Simulation summary

Nb₄N₃ [I4/mmm] by DFT-r2SCAN → mean Bader charge of Nb 1.34 e, mean Bader charge of N -1.79 e
non-polar orthorhombic (Pbcn) HfO2 with Mg on 3.12% of the cation sites and Nb on 6.25% of the cation sites, stress-free, one quasi-random Hf29Nb2MgO64 cell by r2SCAN+rVV10 → mean Bader charge of Nb 2.91 e, mean Bader charge of Hf 2.74 e, mean Bader charge of Mg 1.77 e, mean Bader charge of O -1.36 e